Computed values

Task: estimate the HSE03 result for tetragonal Hf-Zn-Ga compound Hf4ZnGa(101) surface in P4/mcc, No. 124 (8.1 Å slab).
Answer: theoretical band gap 0.00 eV

Q: What does AM05 give for a cesium-on-potassium substitution (Cs_K) (9-fold site) in Ruddlesden-Popper K3Ni2F7 (1 out of 6) (remark: not the ground state)?
A: The net spin moment of the cell is 8 μB and the largest spin moment on one atom is 1.687 μB.